First-principles data

When a-Si0.8Zn0.2O1.8 on gallium nitride is calculated with DFT-r2SCAN (remark: a learned potential made the glass), the volumetric mass density of the gate dielectric is 2.58 g cm⁻³ and the optical dielectric constant of the insulator is 2.26.